Computed values

(11$\bar{2}$0) LaHfAs$_2$ surface (space group R$\bar{3}$m, no. 166), 10.0-Å-thick slab
functional: sX-LDA
near-Fermi-level density of states (DOS, window half-width ≈ 0.2 eV): 0.335 states/eV per atom

YSc$_2$ZrSb$_2$ (space group I4mm, no. 107), tungsten substituting for zirconium (W$_{Zr}$), site fraction 1/5
functional: r²SCAN+SOC
substitutional energy: 3.33 eV

BaMnPF (space group P4/nmm)
functional: DFT-r2SCAN
near-Fermi-level density of states (DOS, window half-width ≈ 0.2 eV): 0.316 states/eV per atom
spin polarization near the Fermi level: -51.44 %
largest single-site spin moment (m$_{max}$): 4.311 μ_B

TiSbSe4, neutral Se vacancy (next to 2 Sb and 1 Ti) in a sheet, 36-atom cell
functional: DFT-PBEsol
near-Fermi-level density of states (DOS, window half-width ≈ 0.4 eV): 0.290 states/eV per atom

(11$\bar{2}$0) BiInF$_6$ surface (space group R$\bar{3}$, no. 148), 11.7-Å-thick slab
functional: DFT-PBEsol
calculated smallest direct gap: 4.359 eV

MgPb$_3$S$_3$Se (space group R3m, no. 160), neutral lead vacancy defect (Vac$_{Pb}$) (site 2 of 3), simulation box of 32 atoms
functional: DFT-HSE06
calculated maximum bandgap in the neighbourhood of the Fermi energy: 0.822 eV
calculated HOMO-LUMO gap: 0.000 eV

(010) CsGaCl$_3$ surface (space group P$\bar{1}$, no. 2), 13.3-Å-thick slab
functional: DFT-PBEsol
surface energy: 0.09 J/m²

Mn$_2$Ni$_3$Ge (space group R$\bar{3}$m, no. 166), neutral nickel-on-germanium antisite (Ni$_{Ge}$), simulation box of 24 atoms
functional: DFT-r2SCAN
near-Fermi-level density of states (DOS, window half-width ≈ 0.4 eV): 0.641 states/eV per atom
spin polarization near the Fermi level: -33.35 %
M$_{tot}$ per cell: 37.26 μ_B
largest single-site spin moment (m$_{max}$): 4.036 μ_B

ordered ZnS$_{0.5}$Se$_{0.375}$Te$_{0.125}$ (space group P3m1, no. 156)
functional: DFT-HSE06
calculated maximum bandgap in the neighbourhood of the Fermi energy: 1.232 eV
calculated HOMO-LUMO gap: 1.232 eV

GeSi$_3$C$_3$Sn (space group C2, no. 5), neutral tin-on-silicon antisite (Sn$_{Si}$) (next to 2 C), simulation box of 32 atoms
functional: DFT-HSE06
maximum change in position of a host atom: 0.224 Å

(110) β-SrHN surface, 10.4-Å-thick slab
functional: SG4
ionization potential: 2.82 eV

(010) ordered MgGe$_{0.5}$Si$_{0.5}$O$_3$ surface (space group P2$_1$/c, no. 14), 10.1-Å-thick slab
functional: HISS
electron affinity (EA): 2.57 eV

ordered Ca$_2$Zn$_{0.25}$Cd$_{0.75}$Si (space group Pm$\bar{3}$m, no. 221)
functional: PET-OMat-S (machine-learned potential)
E$_{form}$: -0.35 eV per atom

Ca2GeS4 (space group Fddd), (001) surface, 11.3 Å film
functional: DFT-r2SCAN
electron affinity (EA): 3.80 eV

Sc$_6$Ge$_2$PTe$_3$ (space group C2/m, no. 12), neutral tellurium vacancy defect (Vac$_{Te}$) (site 1 of 2), simulation box of 36 atoms
functional: r²SCAN+SOC
near-Fermi-level density of states (DOS, window half-width ≈ 0.4 eV): 0.352 states/eV per atom

TiW2Mn (space group P4/nmm)
functional: DFT-HSE06
remark: doubtful: it includes the strain energy of another functional's geometry
E$_{form}$: 0.31 eV per atom

SrMgH$_4$ (space group Cmc2$_1$, no. 36)
functional: DFT-r2SCAN
calculated maximum bandgap in the neighbourhood of the Fermi energy: 3.205 eV
calculated HOMO-LUMO gap: 3.205 eV

cesium hexachlororuthenate (Cs2RuCl6) (space group Fm-3m, cubic), Sr on the Cs site, 1/8 substitution
functional: DFT-r2SCAN
M$_{tot}$ per cell: 7 μ_B

(010) ordered Cd$_{0.75}$Zn$_{0.25}$S$_{0.75}$Te$_{0.25}$ surface (space group Cm, no. 8), 6.2-Å-thick slab
functional: HISS
remark: doubtful: it includes the strain energy of another functional's geometry
surface energy: 0.31 J/m²

(010) SrBiO$_2$Cl surface (space group P2$_1$/m, no. 11), 4.2-Å-thick slab
functional: TM
electron affinity (EA): 2.61 eV

AuCu$_3$Zn$_4$ (space group P4/mmm, no. 123), neutral copper-on-gold antisite (Cu$_{Au}$), simulation box of 32 atoms
functional: r²SCAN+SOC
near-Fermi-level density of states (DOS, window half-width ≈ 0.4 eV): 0.248 states/eV per atom

(110) V$_3$SiC surface (space group Cmcm, no. 63), 8.6-Å-thick slab
functional: r²SCAN+rVV10
calculated energy gap: 0.00 eV

Cu3SbSe4 (space group Pmn21), neutral Sb vacancy, 32-atom cell
functional: DFT-PBEsol
near-Fermi-level density of states (DOS, window half-width ≈ 0.4 eV): 0.594 states/eV per atom

(110) LaY$_5$Al$_4$ surface (space group P4/mmm, no. 123), 5.0-Å-thick slab
functional: DFT-HSE06
remark: doubtful: it includes the strain energy of another functional's geometry
surface energy: 1.04 J/m²

Hf$_4$NiGe (space group I422, no. 97)
functional: MACE-MPA-0 (machine-learned potential)
ΔH$_{mix}$ relative to Hf$_2$Ge (I4/mcm) and Hf$_2$Ni (I4/mcm): 28.12 meV atom⁻¹

Sc$_4$SbS$_2$ (space group P2$_1$/m, no. 11), boron substituting for sulfur (B$_{S}$), site fraction 1/8
functional: DFT-r2SCAN
near-Fermi-level density of states (DOS, window half-width ≈ 0.4 eV): 0.550 states/eV per atom

Bi$_2$Te$_2$O (space group C2/m, no. 12)
functional: SevenNet-l3i5+D3(BJ) (machine-learned potential)
atomic volume: 26.9 Å³ per atom

La4In3 (space group R-3)
functional: DFT-HSE06
remark: doubtful: it includes the strain energy of another functional's geometry
E$_{form}$: -0.54 eV per atom

(10$\bar{1}$0) Ni$_6$Ge$_2$Si surface (space group P$\bar{6}$2m, no. 189), 11.1-Å-thick slab
functional: optPBE-vdW
near-Fermi-level density of states (DOS, window half-width ≈ 0.2 eV): 0.536 states/eV per atom

Y3PtAu2In3 (space group P31m), neutral Y-on-In antisite, 27-atom cell, from the pure elements
functional: SCAN+rVV10
remark: doubtful: it includes the strain energy of another functional's geometry
E$_{form}$: 0.27 eV

Na5H4F (space group C2/m)
functional: DFT-HSE06
E$_{form}$: -0.74 eV per atom

MnPd$_2$Ga (space group I4/mmm, no. 139), neutral palladium vacancy defect (Vac$_{Pd}$), simulation box of 32 atoms
functional: DFT-r2SCAN
average nearest-neighbor outward relaxation at the defect site: -0.038 Å
maximum change in position of a host atom: 0.093 Å